Computed values

Formula  Symmetry  Case  Functional  Remark  Result  measured
(110) orthorhombic MnZnPd2 surface  Pmmm  d_slab = 9.0 Å  PW91  -  N(E) within ~0.2 eV of E_F 0.390 states/eV per atom; spin polarization near E_F -16.87 %; largest single-site spin moment (m_max) 4.050 Bohr magnetons  -
trigonal GaAl2N3  P3m1  neutral aluminum-on-gallium antisite, biaxial ε_∥ = +2% in (0001) ({111} in cubic indices), 24 atoms/cell, μ_i from the pure elements  PBEsol+D3(BJ)  doubtful: it includes the strain energy of another functional's geometry  formation enthalpy -1.60 eV  -
(100) tetragonal GaAlTeO6 surface  P-421m  d_slab = 4.6 Å  SevenNet-l3i5 (machine-learned potential)  -  E_surf 0.90 J/m^2  -
(001) orthorhombic CaAg surface  Cmcm  d_slab = 9.1 Å  DFT-LDA  doubtful: it includes the strain energy of another functional's geometry  E_surf 0.86 J/m^2  -
orthorhombic PbSn3O4  Amm2  two-dimensional crystal, thickness of 2 layers  LAK  -  calculated direct band gap 1.809 eV  -
C15 NbCr2  Fd-3m  -  GGA-PBE  -  N(E) within ~0.4 eV of E_F 1.037 states/eV per atom  -
Fe7Ru  P-6m2  Mo substituting for Fe (site 3 of 3), 1 in 21  r²SCAN  doubtful  unit-cell edge length a 4.984 Å; c-axis lattice parameter 3.941 Å; average distance from the dopant site to its 12 nearest neighbors 2.513 Å; lattice volume change on a per-atom basis 2.129 %  -
InSe  Pnnm  -  GGA-PBEsol  -  calculated direct band gap 1.002 eV  InSe (rhombohedral, R3m): smallest direct gap = 1.35 eV